{"compound": "Ni₃Ag₅", "space_group": "Cmmm, no. 65", "system": "spins alternating (100) planes", "method": "MS-PBEl", "remark": "doubtful: it includes the strain energy of another functional's geometry", "E − E(FM start) [meV per Ni atom]": -22.79}
{"compound": "Rb₂CaBr₄", "space_group": "I4/mmm, no. 139", "method": "DFT (PBEsol)", "directional harmonic mean hole mass ⟨1/mh*⟩⁻¹ [m_e]": 1.946, "isotropic shear modulus μ (Hill approximation) [GPa]": 7.29, "modulus of elasticity (Hill average) [GPa]": 19.08, "c11 [GPa]": 38.19, "c12 [GPa]": 4.05}